- Zr₅TiN₆ (P6₃/mcm), (11-20)-oriented surface: the study of adsorption in HSE06+D4 (starting from r2SCAN's structures) adsorption energy of H by HSE06+D4 -1.17 eV, adsorption energy of S by HSE06+D4 -3.15 eV, adsorption energy of H less that of S by HSE06+D4 1.98 eV
- ScNi₃Ga₂ (P6₃/mmc), (10-14)-oriented surface: r²SCAN (remark: on (10−14), next to Ni and Sc) energy of NH3's fragments side by side in r2SCAN -1.91 eV
- Lu₆In₅CrO₁₈ (Cm): r2SCANh calculated band gap 2.21 eV
- LiTi₆₃ (Fmm2): r²SCAN energy of formation 0.03 eV per atom
- LaAc4Pt4 (C2/m): r²SCAN bulk modulus 48 GPa
- RaSn₃O₄ (P-62c): r²SCAN bulk modulus 38 GPa
- Ta6Mo5Pt (Immm): r²SCAN shear modulus 106 GPa, Young's modulus 279 GPa
- LiGeSbTe₃ (P1): r2SCAN+rVV10 energy of formation -0.35 eV per atom
- B3 magnesium telluride, (110)-oriented surface: band alignment in G0W0 (on r2SCAN's bands) ionisation energy by G0W0 at the most stable face 7.27 eV, electron affinity by G0W0 3.08 eV
- RbZr2(AsO4)3 (R-3c): r²SCAN calculated least direct gap 5.25 eV
- Ta5Sb4 (I4/m): r2SCAN+rVV10 net moment 0.00 μB per atom
- NiTa₂O₆ (nickel tantalate) (P4₂/mnm): r2SCAN+U+rVV10 shear modulus 95 GPa, Young's modulus 248 GPa
- RbAg₃Al₂ (P6/mmm): r²SCAN shear modulus 22 GPa, Young's modulus 58 GPa
- BaSrO₂ (I4₁/amd), (100)-oriented surface: r²SCAN surface energy 0.45 J/m²
- D022 titanium trialuminide: r2SCAN, from the Fermi surface mean plasma frequency 4.41 eV
- Bi₂O₂(SO₄) (C2/c): HSE calculated least direct gap 4.33 eV